Computed values

GGA-PBE run on niobium molybdenum telluride (NbMoTe4), 2D sheet finished: N(E) within ~0.2 eV of EF = 0.733 states/eV per atom
GGA-PBEsol run on LiNi3Cu3Sn intermetallic [Amm2] finished: enthalpy of formation = -0.1 eV atom⁻¹
SCAN run on cesium lanthanum hafnium oxide (CsLaHf2O6) [P4/mmm] (remark: doubtful: it includes the strain energy of another functional's geometry) finished: enthalpy of formation = -3.6 eV atom⁻¹
GGA-PBE run on ordered Ge0.25Si0.75O2 [C2], -1.5% biaxial strain in the (001) plane finished: cell volume per atom = 15 Å³/atom
GGA-PBE run on MnP-type vanadium arsenide, +3% biaxial strain in the (010) plane finished: longest V–neighbour distance in the first coordination sphere = 3.140 Å, lattice strain perpendicular to the (010) planes = -2.876 %
SCAN run on Rb2TaNbO6 [Fm-3m], on the lattice of K2TaNbO6 (remark: doubtful) finished: harmonic mean of the directional hole effective masses = 1.409 m₀
GGA-PBEsol run on ordered In0.5Al0.5P [P-4m2] finished: electron effective mass = 0.33 m₀
CHGNet 0.3.0 (machine-learned potential) run on tetragonal Nb5Ge3, -3% biaxial strain in the (110) plane finished: E_strained − E_unstrained = 14.44 meV/atom, mean in-plane stress σ∥ (positive = tensile) = -4.822 GPa